DFT results

OH-terminated α-cristobalite SiO$_{2}$(101) with 4.9 single Si-OH groups per nm², band of the O-H stretch of weakly hydrogen-bonded OH bonded to Hf and Si (one mode per cell) at the reacting site after the step B-O-H* + HfCl4 → B-O-HfCl3* + HCl (earlier: BCl3 binds at O-H and loses Cl as HCl, then H2O replaces the grafted group's Cl with OH, releasing HCl (twice)), slab model with a cell area of 1.6 nm² by rev-vdW-DF2 (remark: the product may have lower forms) => d$_{avg}$ of the bonds involved in the stretching mode 0.985 angstrom